Crystal & Symmetry & Case & Functional & Remark & Result & experimental value \\
\hline
intermetallic TiTa2Co9 & P4/mmm & under 10 GPa & DFT (PBEsol) & - & lattice constant a 3.528 Å; lattice constant c 10.56 Å; density 11.88 g/cm³; mean distance to the nearest neighbour 2.477 Å; shortest distance from Ta to its first shell of neighbours 2.495 Å; longest distance from Ta to its first shell of neighbours 2.515 Å & - \\
Pb2ZrTiO6 & P4/mmm & - & DFT (PBEsol) & - & lattice constant a 4.052 Å; lattice constant c 8.020 Å; density 8.190 g/cm³; mean distance to the nearest neighbour 2.139 Å & - \\
chromium titanium hafnium nitride (CrTi2HfN4) & P2/m & -0.8% biaxial strain parallel to (001) & DFT-LDA & - & lattice constant a 5.069 Å; lattice constant b 2.993 Å; lattice constant c 5.211 Å; density 8.519 g/cm³; mean distance to the nearest neighbour 2.081 Å; shortest distance from Cr to its first shell of neighbours 2.093 Å & - \\
ZrTi2N3 & C2/m & +2.4% biaxial strain in the (010) plane & r2SCAN meta-GGA & - & lattice constant a 13.83 Å; lattice constant b 3.044 Å; lattice constant c 6.329 Å; density 5.867 g/cm³; mean distance to the nearest neighbour 2.152 Å; shortest distance from N to its first shell of neighbours 2.119 Å & - \\
ZrSiC2 & P3m1 & - & DFT (PBEsol) & - & lattice constant a 3.322 Å; lattice constant c 22.06 Å; density 4.516 g/cm³; mean distance to the nearest neighbour 1.980 Å & - \\
AlGaN2 & P4/mmm & -0.5% uniaxial strain along [110] & DFT (PBEsol) & - & lattice constant a 2.922 Å; lattice constant c 4.149 Å; density 5.845 g/cm³; mean distance to the nearest neighbour 2.060 Å; shortest distance from Al to its first shell of neighbours 2.060 Å; longest distance from Al to its first shell of neighbours 2.075 Å & - \\
intermetallic Cr2VWMn4 & R-3m & +0.75% biaxial strain parallel to (0001) & DFT (PBEsol) & - & lattice constant a 4.051 Å; lattice constant c 19.61 Å; density 9.984 g/cm³; mean distance to the nearest neighbour 2.397 Å; shortest distance from V to its first shell of neighbours 2.395 Å; longest distance from V to its first shell of neighbours 2.462 Å & - \\
Sc2InN3 & P4/mmm & +3% uniaxial strain along [001] & DFT (PBEsol) & - & lattice constant a 3.175 Å; lattice constant c 14.09 Å; density 5.769 g/cm³; mean distance to the nearest neighbour 2.242 Å; shortest distance from N to its first shell of neighbours 2.232 Å; longest distance from N to its first shell of neighbours 2.420 Å & - \\
Gd2GeSi & Amm2 & - & DFT (PBEsol) & - & lattice constant a 3.884 Å; lattice constant b 4.270 Å; lattice constant c 10.64 Å; density 7.813 g/cm³; mean distance to the nearest neighbour 2.759 Å; shortest distance from Si to its first shell of neighbours 2.556 Å & - \\
4H-SiC & - & under 2.5 GPa & DFT (PBEsol) & - & lattice constant a 3.065 Å; lattice constant c 10.03 Å; density 3.263 g/cm³; mean distance to the nearest neighbour 1.877 Å; shortest distance from Si to its first shell of neighbours 1.875 Å; longest distance from Si to its first shell of neighbours 1.886 Å & SiC (4-layer polytype, P63mc) at ambient pressure: density = 3.19 g/cm³ (ceramic, sintered, mixed 4H/6H, powder with 0.22 wt% O); SiC (4H, P63mc) at ambient pressure: a = 3.08 Å (may contain about 1 at% Al, X-ray diffraction) \\
silver indium chromium oxide (AgInCr2O8) & I-4 & +1.6% biaxial strain parallel to (001) & DFT (PBE) & doubtful & lattice constant a 5.039 Å; lattice constant c 11.37 Å; density 5.231 g/cm³; mean distance to the nearest neighbour 1.800 Å; shortest distance from Ag to its first shell of neighbours 2.476 Å; longest distance from Ag to its first shell of neighbours 2.477 Å & - \\
TaWS2Se2 & P-6m2 & - & PBE+D3(BJ) & - & lattice constant a 3.283 Å; lattice constant c 12.41 Å; density 8.416 g/cm³; mean distance to the nearest neighbour 2.502 Å & - \\
SiGe & Pmma & -2% biaxial strain parallel to (010) & DFT (PBEsol) & - & lattice constant a 3.849 Å; lattice constant b 3.981 Å; lattice constant c 5.437 Å; density 4.016 g/cm³; mean distance to the nearest neighbour 2.365 Å; shortest distance from Ge to its first shell of neighbours 2.395 Å & - \\
YSc4N5 & Immm & -3% biaxial strain in the (001) plane & DFT (PBE) & - & lattice constant a 3.146 Å; lattice constant b 4.473 Å; lattice constant c 16.51 Å; density 4.845 g/cm³; mean distance to the nearest neighbour 2.225 Å; shortest distance from N to its first shell of neighbours 2.216 Å & - \\
NbVN2 & Pmm2 & +1.6% biaxial strain in the (001) plane & DFT (PBE) & - & lattice constant a 2.820 Å; lattice constant b 2.913 Å; lattice constant c 4.899 Å; density 7.090 g/cm³; mean distance to the nearest neighbour 2.151 Å; shortest distance from N to its first shell of neighbours 2.124 Å & - \\
tungsten molybdenum oxide (W2MoO9) & P-3m1 & uniaxial strain ∥ [0001]: +3% & r2SCAN meta-GGA & - & lattice constant a 5.320 Å; lattice constant c 6.784 Å; density 6.067 g/cm³; mean distance to the nearest neighbour 1.905 Å; shortest distance from Mo to its first shell of neighbours 1.902 Å; longest distance from Mo to its first shell of neighbours 1.902 Å & - \\